{"formula": "fluorinated rutile SnO₂(110) with 4.7 terminal F/nm² and 4.7 bridging F/nm², plus 0.8 adsorbed HF/nm²", "case": "1.29 nm² supercell", "xc": "r²SCAN+rVV10", "remark": "from a provisional projection; sensitive to the slab's thickness", "mean H-F ICOHP (added H bonded to 1 F) [eV]": -9.25, "mean H-F bond order ICOBI (added H bonded to 1 F)": 0.67}